Simulation summary

tetragonal BaMgAl (space group No. 139), uniaxial strain ε = +2% along [110] by HSE06 -> wavenumber of the lowest-lying optical phonon at the Brillouin zone centre (negative if imaginary) 67.47 cm^-1
orthorhombic HfSi2GeO8 (space group No. 35) by PBEsol -> wavenumber of the lowest-lying optical phonon at the Brillouin zone centre (negative if imaginary) 50.14 cm^-1, mean clamped-ion dielectric constant 4.231, static refractive index n(0) averaged over directions 2.057
orthorhombic Hf3TiC4 (space group No. 65) by PBEsol -> wavenumber of the lowest-lying optical phonon at the Brillouin zone centre (negative if imaginary) 136.4 cm^-1, electron-phonon coupling strength λ 0.198, electronic mean free path at room temperature 20.13 nm
tetragonal TaRh2Ga (space group No. 139) by PET-OMat-S (machine-learned potential) -> wavenumber of the lowest-lying optical phonon at the Brillouin zone centre (negative if imaginary) 112.3 cm^-1
tetragonal Zr2RuHg (space group No. 123) by HSE06 -> wavenumber of the lowest-lying optical phonon at the Brillouin zone centre (negative if imaginary) 78.83 cm^-1
NaLi2YAs2 (space group P-3m1) by PBEsol -> wavenumber of the lowest-lying optical phonon at the Brillouin zone centre (negative if imaginary) 117.3 cm^-1
cubic BaTiF6 (space group No. 225) by PET-MAD-S 1.6 (machine-learned potential) -> wavenumber of the lowest-lying optical phonon at the Brillouin zone centre (negative if imaginary) -54.37 cm^-1
trigonal Sn2SiS3Se3 (space group No. 156), at the lattice parameters of Sn2GeS3Se3 by HSE06+D3(BJ) -> wavenumber of the lowest-lying optical phonon at the Brillouin zone centre (negative if imaginary) 24.26 cm^-1
SrRhZn (space group P-6m2) by HSEsol -> wavenumber of the lowest-lying optical phonon at the Brillouin zone centre (negative if imaginary) 105.5 cm^-1
Sc2InN3 (space group P-3m1), at 2 GPa by r²SCAN -> wavenumber of the lowest-lying optical phonon at the Brillouin zone centre (negative if imaginary) 127.4 cm^-1, isotropic average of the lattice thermal conductivity tensor at room temperature 15.27 W m-1 K-1, κL perpendicular to c at room temperature 16.90 W m-1 K-1, lattice thermal conductivity κL along c at room temperature 12.02 W m-1 K-1, mean κ_lat of the monoisotopic crystal at room temperature 15.29 W m-1 K-1
cubic W2VMo (space group No. 225), at the lattice parameters of Nb2VMo by PBEsol -> wavenumber of the lowest-lying optical phonon at the Brillouin zone centre (negative if imaginary) 153.1 cm^-1
rhombohedral YHBrI (space group No. 160) by r2SCAN+D3(BJ) -> wavenumber of the lowest-lying optical phonon at the Brillouin zone centre (negative if imaginary) 87.83 cm^-1
monoclinic Cu2CdSiS2Te2 (space group No. 5), uniaxial strain ε = +2% along [001] by r²SCAN -> wavenumber of the lowest-lying optical phonon at the Brillouin zone centre (negative if imaginary) 51.82 cm^-1
orthorhombic K4PdPtH4 (space group No. 65) by PET-MAD-S 1.6 (machine-learned potential) -> wavenumber of the lowest-lying optical phonon at the Brillouin zone centre (negative if imaginary) 44.59 cm^-1
trigonal Co2AlSi2 (space group No. 164) by PBEsol -> wavenumber of the lowest-lying optical phonon at the Brillouin zone centre (negative if imaginary) 215.7 cm^-1
La2Br4ICl (space group Amm2) by r²SCAN -> wavenumber of the lowest-lying optical phonon at the Brillouin zone centre (negative if imaginary) 49.20 cm^-1, mean clamped-ion dielectric constant 3.932, static refractive index n(0) averaged over directions 1.983
Ag2ZnSnTe4 (space group I-42m) by PET-MAD-S 1.6 (machine-learned potential) -> wavenumber of the lowest-lying optical phonon at the Brillouin zone centre (negative if imaginary) 39.99 cm^-1
V4Ni (space group C2/m), -3% biaxial strain in the (001) plane by PBEsol -> wavenumber of the lowest-lying optical phonon at the Brillouin zone centre (negative if imaginary) 139.8 cm^-1
rhombohedral YSc2AlN4 (space group No. 166), under 6 GPa pressure by PBEsol -> wavenumber of the lowest-lying optical phonon at the Brillouin zone centre (negative if imaginary) 146.1 cm^-1
cubic Zr2CrAu (space group No. 225) by HSE12s (remark: doubtful: a missing or small moment may come from starting with too little spin, or none) -> wavenumber of the lowest-lying optical phonon at the Brillouin zone centre (negative if imaginary) 138.3 cm^-1
VReP2 (space group P-3m1) by PET-OMat-S (machine-learned potential) -> wavenumber of the lowest-lying optical phonon at the Brillouin zone centre (negative if imaginary) 164.5 cm^-1
tetragonal Au2CuSbS4 (space group No. 121), at the lattice parameters of Ag2CuSbS4 by r²SCAN -> wavenumber of the lowest-lying optical phonon at the Brillouin zone centre (negative if imaginary) -53.39 cm^-1
tetragonal CsRb2ReO4 (space group No. 82), ε_biax = +0.8% in the (001) plane by PBEsol -> wavenumber of the lowest-lying optical phonon at the Brillouin zone centre (negative if imaginary) 52.38 cm^-1, mean clamped-ion dielectric constant 3.318, static refractive index n(0) averaged over directions 1.822, extraordinary minus ordinary refractive index -0.042
Ti3Cu4 (space group I4/mmm), -1% biaxial strain in the (001) plane by PET-OMat-S (machine-learned potential) -> wavenumber of the lowest-lying optical phonon at the Brillouin zone centre (negative if imaginary) 112.4 cm^-1